Computed values

crystal, space group, theory, remark, "energy of mixing ΔE_mix (reference states: YSc3InN5 and YSc3AlN5, both in space group Cm) [meV per atom]"
ordered YSc3Al0.5In0.5N5, "P1, No. 1", vdW-DF-C09, doubtful: it includes the strain energy of another functional's geometry, 5.305